[ωB97M-V/SMD//B3LYP-D4] aqueous-phase conversion of H3PO4 and Si(OH)3(OAl(OH)2(H2O)) to Si(OH)3(OP(O)(OH)2) and Al(OH)3(H2O), 1 M undissociated species in pure water, implicit solvent only (remark: checked against only a few measurements): free energy of reaction ΔGr (T = 25 °C) = 23.4 kJ mol⁻¹, electronic reaction energy ΔE = 30.6 kJ mol⁻¹
[DLPNO-CCSD(T)/CBS//B3LYP-D4 plus ωB97M-V/SMD solvation] SiH(NH2)3 + H2O2 → Si(OH)(NH2)3 + H2O (in water), 1 M undissociated species in pure water, implicit solvent only (remark: checked against only a few measurements): free energy of reaction ΔGr (T = 25 °C) = -457.9 kJ mol⁻¹
[PBE0-D3(BJ)/SMD//B3LYP-D4] H2O + GeH2F(SiH3) → H2 + GeHF(OH)(SiH3) (in water), 1 M undissociated species in pure water, implicit solvent only (remark: checked against only a few measurements): free energy of reaction ΔGr (T = 25 °C) = -14.7 kJ mol⁻¹
[ωB97M-V/SMD//B3LYP-D4] SiH3F + H2O → SiH2F(OH) + H2 (in water), 1 M undissociated species in pure water, implicit solvent only (remark: checked against only a few measurements): free energy of reaction ΔGr (T = 25 °C) = -85.7 kJ mol⁻¹, electronic reaction energy ΔE = -73.6 kJ mol⁻¹
[LC-ωPBE-D3(BJ)/SMD//B3LYP-D4] the aqueous reaction HF + H16Si10 (SMILES [SiH2]1[SiH]2[SiH2][SiH]3[SiH2][SiH]1[SiH2][SiH]([SiH2]2)[SiH2]3) → H17FSi10 (SMILES F[SiH]1[SiH2][SiH]2[SiH2][SiH]([SiH3])[SiH2][SiH]([SiH2]1)[SiH2]2), undissociated molecules at 1 mol/L in pure water, no explicit solvent (remark: checked against only a few measurements; the continuum hydrates HF too weakly): free energy of reaction ΔGr (T = 25 °C) = -38.6 kJ mol⁻¹
[DLPNO-CCSD(T)/CBS//B3LYP-D4 plus ωB97M-V/SMD solvation] aqueous-phase reaction of Al(OH)2(OAlF(OH)(H2O))(H2O) with H2O2 to give AlF(OH)(OOH)(H2O) and Al(OH)3(H2O), 1 M undissociated species in pure water, implicit solvent only (remark: checked against only a few measurements): free energy of reaction ΔGr (T = 25 °C) = 50.4 kJ mol⁻¹
[ωB97M-V/SMD//B3LYP-D4] reaction HF + Si(OH)3(OIn(OH)2(H2O)) → Si(OH)4 + InF(OH)2(H2O) in aqueous solution, 1 M undissociated species in pure water, implicit solvent only (remark: checked against only a few measurements; the continuum hydrates HF too weakly): free energy of reaction ΔGr (T = 25 °C) = -30.1 kJ mol⁻¹, electronic reaction energy ΔE = -13.4 kJ mol⁻¹
[PBE0-D3(BJ)/SMD//B3LYP-D4] HF + GeH(GeH3)(SiH3)2 → GeHF(SiH3)2 + GeH4 (in water), 1 M undissociated species in pure water, implicit solvent only (remark: checked against only a few measurements; the continuum hydrates HF too weakly): free energy of reaction ΔGr (T = 25 °C) = 3.6 kJ mol⁻¹
[LC-ωPBE-D3(BJ)/SMD//B3LYP-D4] reaction H2O + Sn(OH)3(OGa(OH)2(H2O)) → Ga(OH)3(H2O) + Sn(OH)4 in aqueous solution, 1 M undissociated species in pure water, implicit solvent only (remark: checked against only a few measurements): free energy of reaction ΔGr (T = 25 °C) = -0.8 kJ mol⁻¹
[PBE0-D3(BJ)/SMD//B3LYP-D4] HF + SiCl(OH)3 → HCl + SiF(OH)3 (in water), 1 M undissociated species in pure water, implicit solvent only (remark: checked against only a few measurements; the continuum hydrates HF too weakly): free energy of reaction ΔGr (T = 25 °C) = -37.5 kJ mol⁻¹
[ωB97M-V/C-PCM//B3LYP-D4] HF + GeH(OH)2(SiH3) → H2 + GeF(OH)2(SiH3) (in water), 1 M undissociated species in pure water, implicit solvent only (remark: checked against only a few measurements): free energy of reaction ΔGr (T = 25 °C) = -59.8 kJ mol⁻¹
[ωB97M-V/SMD//B3LYP-D4] SiH3F + H2O2 → H2O + SiH2F(OH) (in water), 1 M undissociated species in pure water, implicit solvent only (remark: checked against only a few measurements): free energy of reaction ΔGr (T = 25 °C) = -443.2 kJ mol⁻¹, electronic reaction energy ΔE = -460.8 kJ mol⁻¹
[LC-ωPBE-D3(BJ)/SMD//B3LYP-D4] H2O + Zr(OH)3(NHZrF3) → Zr(OH)3(NH2) + ZrF3(OH) (in water), 1 M undissociated species in pure water, implicit solvent only (remark: checked against only a few measurements): free energy of reaction ΔGr (T = 25 °C) = -67.5 kJ mol⁻¹
[ωB97M-V/C-PCM//B3LYP-D4] aqueous reaction HF + H6O9Si3 (SMILES O[Si]1(O)O[Si](O)(O)O[Si](O)(O)O1) → Si(OH)3(OSi(OH)2(OSiF(OH)2)), 1 M undissociated species in pure water, implicit solvent only (remark: checked against only a few measurements): free energy of reaction ΔGr (T = 25 °C) = -15.2 kJ mol⁻¹
[ωB97M-V/SMD//B3LYP-D4] the aqueous reaction Si(OH)3(CH2NH2) + H2O → CH3(NH2) + Si(OH)4, undissociated molecules at 1 mol/L in pure water, no explicit solvent (remark: checked against only a few measurements): free energy of reaction ΔGr (T = 25 °C) = -118.0 kJ mol⁻¹, electronic reaction energy ΔE = -107.4 kJ mol⁻¹
[ωB97M-V/SMD//B3LYP-D4] the aqueous reaction Si(NH2)3(NHSi(NH2)3) + H3PO4 → Si(NH2)4 + Si(NH2)3(OP(O)(OH)2), undissociated molecules at 1 mol/L in pure water, no explicit solvent (remark: checked against only a few measurements): free energy of reaction ΔGr (T = 25 °C) = -78.3 kJ mol⁻¹, electronic reaction energy ΔE = -87.5 kJ mol⁻¹